Simulation summary

| Compound | Symmetry | Case | Functional | Result |
|---|---|---|---|---|
| MgLaCu2 | - | (10-10) film, about 8 Å thick | HSE03 | workfunction 3.0 eV |
| SnGe5Si2 | Amm2 | As substituting for Si, 1 in 8 | PET-MAD-S 1.6 (machine-learned potential) | substitution energy E_sub 0.2 eV |